rearranged form of bare monoclinic HfO2(001), after replacing 2.8 O per nm² by S, 1.05 nm² cell
functional: r2SCAN+rVV10
remark: from a provisional projection
mean ICOHP per S–Hf bond, added S with 2 Hf neighbours: -4.83 eV
mean sulfur–hafnium bond order (ICOBI) for added sulfur bound to 2 Hf: 0.88